{"compound": "Ga₂PBi", "space_group": "#122", "method": "HSE06", "calculated minimum direct band gap [eV]": 0.431}
{"compound": "SnGeSi", "space_group": "P3m1", "system": "+2% biaxial strain in the (0001) plane, other dimensions held", "method": "SevenNet-l3i5 (machine-learned potential)", "remark": "without LO-TO splitting", "highest phonon wavenumber at q = 0 (without LO–TO splitting) [cm⁻¹]": 388}